Calculated properties

C₂₄H₂₆N₄Ni₂O₁₆ in P1̄, #2 was studied in r²SCAN+rVV10, where its field gradient Vzz (Ni) equals 9.39 ×10²¹ V/m², its field gradient's asymmetry (Ni) equals 0.35, its quadrupole coupling size (Ni) equals 36.8 MHz and its highest NQR line (Ni) equals 18.8 MHz.

Eu-151 Mossbauer data on KEuPSe₄ in P2₁/m, #11 was studied in r²SCAN+rVV10, where its isomer shift against EuF3 (Eu) equals -12.2 mm/s, its quadrupole coupling (Eu) equals -9.12 mm/s, its field gradient Vzz (Eu) equals -7.25 ×10²¹ V/m² and its field gradient's asymmetry (Eu) equals 0.62.

Mg2Ta2VO8 in C2/c was studied in r²SCAN+U, where its bulk over shear modulus equals 2.21, its longitudinal sound speed equals 6.08 km/s, its transverse sound speed equals 3.23 km/s, its mean sound speed equals 3.61 km/s, its Debye temperature equals 480 K and its minimum lattice thermal conductivity equals 1.4 W/(m K).

Within r²SCAN+U, MnSO3 in P21/c is found to have a bulk over shear modulus of 1.92, a longitudinal sound speed of 4.50 km/s, a transverse sound speed of 2.50 km/s, a mean sound speed of 2.78 km/s, a Debye temperature of 347 K and a minimum lattice thermal conductivity of 0.93 W/(m K).

Ba₂PdH₄ in Pnma, #62 was studied in HSE06, where its calculated least direct gap equals 2.46 eV and its calculated band gap with spin-orbit coupling equals 2.33 eV.

Pt5In3 in Cmmm was studied in r²SCAN, where its electrons per atom (filled shells, Pt 5d) equals 9.1, its band centre from the Fermi level (filled shells, Pt 5d) equals -3.49 eV, its electrons per atom (filled shells, In 5s) equals 1.1, its band centre from the Fermi level (filled shells, In 5s) equals -7.08 eV, its electrons per atom (filled shells, In 5p) equals 2.1 and its band centre from the Fermi level (filled shells, In 5p) equals -4.89 eV.

HfZrNb₁₄ in Cmmm, #65 was studied in r²SCAN, where its interband ε2 (0.5 eV) equals 126, its interband ε2 (0.75 eV) equals 58, its interband ε2 (1 eV) equals 30, its interband ε2 (1.25 eV) equals 21, its interband ε2 (1.5 eV) equals 17 and its interband ε2 (2 eV) equals 14.

Within r²SCAN, Sc3Zr3CuTe2 in P-62m is found to have a mean Bader basin volume (Sc) of 12.6 Å³, a mean Bader basin volume (Zr) of 21.5 Å³, a mean Bader basin volume (Cu) of 25.2 Å³ and a mean Bader basin volume (Te) of 32.2 Å³.

Within r²SCAN, Ta₃Nb₄Ru in P4/mmm, #123 is found to have a reflectance (450 nm) of 52 %, a reflectance (550 nm) of 60 %, a reflectance (633 nm) of 64 % and a reflectance (650 nm) of 65 %.

Fr₂VSeS₂ in C2/m, #12 was studied in r²SCAN+rVV10, where its formation energy equals -1.34 eV per atom.

LiCuAu₂ in P4/mmm, #123 was studied in r²SCAN, where its colour CIELAB (L*) equals 85, its colour CIELAB (a*) equals 9, its colour CIELAB (b*) equals 8 and its colour CIELAB (C*) equals 12.

Y₂RhIrGa₄ in Amm2, #38 was studied in r²SCAN, where its mean Bader basin volume (Y) equals 15.1 Å³, its mean Bader basin volume (Rh) equals 21.8 Å³, its mean Bader basin volume (Ir) equals 24.6 Å³ and its mean Bader basin volume (Ga) equals 17.2 Å³.

Within r²SCAN+rVV10 shifted to the HSE06 gap, Li₂TlScCl₆ in R3̄, #148 is found to have an onset of direct absorption at 1 per μm of 5.13 eV, a calculated onset above band gap of 0.32 eV, an onset of direct absorption at 10 per μm of 5.19 eV, a direct absorption at 589 nm of 0.00 per μm and an efficiency of an ideal solar cell 0.5 μm thick by direct absorption of 0.0 %.

Within HSE06, KClF in I4/mmm, #139 is found to have a calculated least direct gap of 4.48 eV and a calculated band gap with spin-orbit coupling of 4.38 eV.

Within r²SCAN, Ba₃V₄O₁₃ in C2/c, #15 is found to have a hole mass (at 2° from c) of 2.8 m_e and a hole mass (at 2° from the normal to the bc plane) of 28 m_e.

MgCdSe2 in P-4m2 was studied in r²SCAN+rVV10, where its field gradient Vzz (Mg) equals 0.23 ×10²¹ V/m², its field gradient's asymmetry (Mg) equals 0.00, its quadrupole coupling size (Mg) equals 1.13 MHz, its highest NQR line (Mg) equals 0.338 MHz, its field gradient Vzz (Cd) equals -1.05 ×10²¹ V/m² and its field gradient's asymmetry (Cd) equals 0.00.